Q: What does r2SCAN give for Sn3La5O (I4/mcm)?
A: The Vzz(O) is -0.23 ×10²¹ V/m², the asymmetry parameter η of the O EFG tensor is 0.00, the modulus of the oxygen nuclear quadrupole coupling e²Qq/h is 0.140 MHz and the O NQR frequency ν_NQR (highest line) is 0.042 MHz.

Q: What does r2SCAN give for Sc5Si2Sb (I4/mcm)?
A: The Vzz(Si) is 2.80 ×10²¹ V/m², the asymmetry parameter η of the Si EFG tensor is 0.23, the Vzz(Sb) is 5.41 ×10²¹ V/m², the asymmetry parameter η of the Sb EFG tensor is 0.00, the modulus of the antimony nuclear quadrupole coupling e²Qq/h is 71.0 MHz and the Sb NQR frequency ν_NQR (highest line) is 21.3 MHz.

Task: estimate the r2SCAN result for Ni5BaSi3 (Cmcm).
Answer: Vzz(Ba) 10.8 ×10²¹ V/m², asymmetry parameter η of the Ba EFG tensor 0.18, modulus of the barium nuclear quadrupole coupling e²Qq/h 61.6 MHz and Ba NQR frequency ν_NQR (highest line) 31.0 MHz

Task: estimate the r²SCAN+rVV10 result for Cd(NH2)I (Pmma).
Answer: Vzz(Cd) -32.2 ×10²¹ V/m², asymmetry parameter η of the Cd EFG tensor 0.06, Vzz(N) 3.30 ×10²¹ V/m², asymmetry parameter η of the N EFG tensor 0.75, modulus of the nitrogen nuclear quadrupole coupling e²Qq/h 1.63 MHz and N NQR frequency ν_NQR (highest line) 1.53 MHz

Q: What does r2SCAN give for ordered La4Ge2.5Si0.5 (I-4)?
A: The Vzz(Si) is 1.74 ×10²¹ V/m² and the asymmetry parameter η of the Si EFG tensor is 0.00.

Q: What does r2SCAN give for Al5Sc4Ca (P4/mmm)?
A: The Vzz(Ca) is -0.88 ×10²¹ V/m², the asymmetry parameter η of the Ca EFG tensor is 0.00, the modulus of the calcium nuclear quadrupole coupling e²Qq/h is 0.872 MHz and the Ca NQR frequency ν_NQR (highest line) is 0.187 MHz.

Task: estimate the r2SCAN result for CoTa4As (P4/mcc).
Answer: Vzz(Ta) 16.5 ×10²¹ V/m², asymmetry parameter η of the Ta EFG tensor 0.65, modulus of the tantalum nuclear quadrupole coupling e²Qq/h 1267 MHz, Ta NQR frequency ν_NQR (highest line) 260 MHz, Vzz(Co) 5.74 ×10²¹ V/m² and asymmetry parameter η of the Co EFG tensor 0.00

Task: estimate the r2SCAN result for Au5Cs6I (C2/m).
Answer: Vzz(I) -0.36 ×10²¹ V/m², asymmetry parameter η of the I EFG tensor 0.11, modulus of the iodine nuclear quadrupole coupling e²Qq/h 6.01 MHz and I NQR frequency ν_NQR (highest line) 1.80 MHz

Q: What does r2SCAN give for ZrHfCSb (P63mc)?
A: The Vzz(Hf) is 6.72 ×10²¹ V/m², the asymmetry parameter η of the Hf EFG tensor is 0.00, the modulus of the hafnium nuclear quadrupole coupling e²Qq/h is 548 MHz, the Hf NQR frequency ν_NQR (highest line) is 117 MHz, the Vzz(Zr) is 2.49 ×10²¹ V/m² and the asymmetry parameter η of the Zr EFG tensor is 0.00.

Q: What does r2SCAN give for Au5Sb (C2/m)?
A: The Vzz(Sb) is 5.20 ×10²¹ V/m², the asymmetry parameter η of the Sb EFG tensor is 0.23, the modulus of the antimony nuclear quadrupole coupling e²Qq/h is 68.3 MHz and the Sb NQR frequency ν_NQR (highest line) is 20.3 MHz.

Task: estimate the r²SCAN+rVV10 result for HgAgKSe2 (C2/m).
Answer: Vzz(K) -0.33 ×10²¹ V/m², asymmetry parameter η of the K EFG tensor 0.98, modulus of the potassium nuclear quadrupole coupling e²Qq/h 0.482 MHz, K NQR frequency ν_NQR (highest line) 0.277 MHz, Vzz(Ag) 17.8 ×10²¹ V/m² and asymmetry parameter η of the Ag EFG tensor 0.01

Q: What does r²SCAN+rVV10 give for GeS (P4/nmm)?
A: The Vzz(Ge) is -7.06 ×10²¹ V/m², the asymmetry parameter η of the Ge EFG tensor is 0.00, the modulus of the germanium nuclear quadrupole coupling e²Qq/h is 33.5 MHz, the Ge NQR frequency ν_NQR (highest line) is 5.58 MHz, the Vzz(S) is -0.31 ×10²¹ V/m² and the asymmetry parameter η of the S EFG tensor is 0.00.

Q: What does r2SCAN give for La2Ag3Al5 (P-4m2)?
A: The Vzz(La) is 4.43 ×10²¹ V/m², the asymmetry parameter η of the La EFG tensor is 0.57, the modulus of the lanthanum nuclear quadrupole coupling e²Qq/h is 22.1 MHz and the La NQR frequency ν_NQR (highest line) is 4.57 MHz.

Q: What does r2SCAN give for InAu2Lu2 (P4/mbm)?
A: The Vzz(Lu) is 15.0 ×10²¹ V/m², the asymmetry parameter η of the Lu EFG tensor is 0.72, the modulus of the lutetium nuclear quadrupole coupling e²Qq/h is 1263 MHz, the Lu NQR frequency ν_NQR (highest line) is 256 MHz, the Vzz(In) is 7.20 ×10²¹ V/m² and the asymmetry parameter η of the In EFG tensor is 0.00.

Q: What does r2SCAN give for KHgF4 (I4/mcm)?
A: The Vzz(K) is -1.14 ×10²¹ V/m², the asymmetry parameter η of the K EFG tensor is 0.00, the modulus of the potassium nuclear quadrupole coupling e²Qq/h is 1.67 MHz, the K NQR frequency ν_NQR (highest line) is 0.834 MHz, the Vzz(F) is 18.6 ×10²¹ V/m² and the asymmetry parameter η of the F EFG tensor is 0.06.

Task: estimate the r2SCAN result for AuLaSrO3 (Cmcm).
Answer: Vzz(Sr) 5.19 ×10²¹ V/m², asymmetry parameter η of the Sr EFG tensor 0.03, modulus of the strontium nuclear quadrupole coupling e²Qq/h 38.3 MHz, Sr NQR frequency ν_NQR (highest line) 6.38 MHz, Vzz(La) 22.8 ×10²¹ V/m² and asymmetry parameter η of the La EFG tensor 0.70

Task: estimate the r²SCAN+rVV10 result for HgMgKCl5 (C2/c).
Answer: Vzz(K) 1.58 ×10²¹ V/m², asymmetry parameter η of the K EFG tensor 0.85, modulus of the potassium nuclear quadrupole coupling e²Qq/h 2.30 MHz, K NQR frequency ν_NQR (highest line) 1.28 MHz, Vzz(Mg) -0.96 ×10²¹ V/m² and asymmetry parameter η of the Mg EFG tensor 0.76

Task: estimate the r2SCAN result for AlLuO3 (I4/mcm).
Answer: Vzz(Lu) -32.1 ×10²¹ V/m², asymmetry parameter η of the Lu EFG tensor 0.00, modulus of the lutetium nuclear quadrupole coupling e²Qq/h 2712 MHz, Lu NQR frequency ν_NQR (highest line) 581 MHz, Vzz(Al) -0.55 ×10²¹ V/m² and asymmetry parameter η of the Al EFG tensor 0.00

Q: What does r2SCAN give for TaSr2K3O6 (C2/m)?
A: The Vzz(Sr) is 9.68 ×10²¹ V/m², the asymmetry parameter η of the Sr EFG tensor is 0.05, the modulus of the strontium nuclear quadrupole coupling e²Qq/h is 71.4 MHz, the Sr NQR frequency ν_NQR (highest line) is 11.9 MHz, the Vzz(Ta) is 4.46 ×10²¹ V/m² and the asymmetry parameter η of the Ta EFG tensor is 0.28.

Q: What does r²SCAN+rVV10 give for Na3Ba3As2P (P-62m)?
A: The Vzz(P) is 0.101 ×10²¹ V/m² and the asymmetry parameter η of the P EFG tensor is 0.00.

Q: What does r2SCAN give for Al4Cu2Ir (Cmmm)?
A: The Vzz(Cu) is 2.53 ×10²¹ V/m², the asymmetry parameter η of the Cu EFG tensor is 0.86, the modulus of the copper nuclear quadrupole coupling e²Qq/h is 13.5 MHz and the Cu NQR frequency ν_NQR (highest line) is 7.53 MHz.

Q: What does r2SCAN give for Gd5As2O10I (C2/m)?
A: The Vzz(As) is -24.9 ×10²¹ V/m², the asymmetry parameter η of the As EFG tensor is 0.24, the modulus of the arsenic nuclear quadrupole coupling e²Qq/h is 187 MHz, the As NQR frequency ν_NQR (highest line) is 94.4 MHz, the Vzz(I) is 15.3 ×10²¹ V/m² and the asymmetry parameter η of the I EFG tensor is 0.04.

Q: What does r2SCAN give for CuY2KS4 (Cmcm)?
A: The Vzz(Cu) is -2.56 ×10²¹ V/m², the asymmetry parameter η of the Cu EFG tensor is 0.92, the modulus of the copper nuclear quadrupole coupling e²Qq/h is 13.6 MHz and the Cu NQR frequency ν_NQR (highest line) is 7.72 MHz.

Q: What does r²SCAN+rVV10 give for C11H10AgF3N6O3S (P-1)?
A: The Vzz(Ag) is -12.6 ×10²¹ V/m², the asymmetry parameter η of the Ag EFG tensor is 0.49, the Vzz(S) is 2.67 ×10²¹ V/m², the asymmetry parameter η of the S EFG tensor is 0.23, the modulus of the sulfur nuclear quadrupole coupling e²Qq/h is 4.48 MHz and the S NQR frequency ν_NQR (highest line) is 2.26 MHz.

Task: estimate the r2SCAN result for RhBiSbO6 (P-31c).
Answer: Vzz(Bi) -12.2 ×10²¹ V/m², asymmetry parameter η of the Bi EFG tensor 0.00, modulus of the bismuth nuclear quadrupole coupling e²Qq/h 124 MHz, Bi NQR frequency ν_NQR (highest line) 20.7 MHz, Vzz(Rh) -4.71 ×10²¹ V/m² and asymmetry parameter η of the Rh EFG tensor 0.00

Q: What does r2SCAN give for GaCdNaF6 (P-31c)?
A: The Vzz(Ga) is 0.55 ×10²¹ V/m², the asymmetry parameter η of the Ga EFG tensor is 0.00, the modulus of the gallium nuclear quadrupole coupling e²Qq/h is 2.27 MHz, the Ga NQR frequency ν_NQR (highest line) is 1.14 MHz, the Vzz(F) is 10.6 ×10²¹ V/m² and the asymmetry parameter η of the F EFG tensor is 0.39.

Task: estimate the r2SCAN result for SnRh2RuSc4 (R-3m).
Answer: Vzz(Ru) 3.35 ×10²¹ V/m², asymmetry parameter η of the Ru EFG tensor 0.00, modulus of the ruthenium nuclear quadrupole coupling e²Qq/h 37.2 MHz, Ru NQR frequency ν_NQR (highest line) 11.2 MHz, Vzz(Rh) -1.85 ×10²¹ V/m² and asymmetry parameter η of the Rh EFG tensor 0.00

Task: estimate the r²SCAN+U result for FeSbO2 (R-3m).
Answer: Vzz(Fe) -3.66 ×10²¹ V/m², asymmetry parameter η of the Fe EFG tensor 0.00, Vzz(Sb) 25.0 ×10²¹ V/m², asymmetry parameter η of the Sb EFG tensor 0.00, modulus of the antimony nuclear quadrupole coupling e²Qq/h 329 MHz and Sb NQR frequency ν_NQR (highest line) 98.6 MHz

Task: estimate the r2SCAN result for KBiTe2O8 (C2/c).
Answer: Vzz(K) 0.57 ×10²¹ V/m², asymmetry parameter η of the K EFG tensor 0.32, modulus of the potassium nuclear quadrupole coupling e²Qq/h 0.829 MHz, K NQR frequency ν_NQR (highest line) 0.421 MHz, Vzz(Bi) -8.92 ×10²¹ V/m² and asymmetry parameter η of the Bi EFG tensor 0.57

Q: What does r²SCAN+rVV10 give for PdAu2Te4 (Imma)?
A: The Vzz(Pd) is -2.59 ×10²¹ V/m², the asymmetry parameter η of the Pd EFG tensor is 0.29, the modulus of the palladium nuclear quadrupole coupling e²Qq/h is 41.3 MHz and the Pd NQR frequency ν_NQR (highest line) is 12.2 MHz.

Q: What does r2SCAN give for AlGa8Sc2 (P4/mmm)?
A: The Vzz(Sc) is 0.79 ×10²¹ V/m², the asymmetry parameter η of the Sc EFG tensor is 0.00, the modulus of the scandium nuclear quadrupole coupling e²Qq/h is 4.22 MHz, the Sc NQR frequency ν_NQR (highest line) is 0.904 MHz, the Vzz(Al) is 0.68 ×10²¹ V/m² and the asymmetry parameter η of the Al EFG tensor is 0.00.

Q: What does r2SCAN give for ZnNi3La2 (Fmmm)?
A: The Vzz(Zn) is 6.95 ×10²¹ V/m², the asymmetry parameter η of the Zn EFG tensor is 0.03, the modulus of the zinc nuclear quadrupole coupling e²Qq/h is 20.5 MHz and the Zn NQR frequency ν_NQR (highest line) is 6.15 MHz.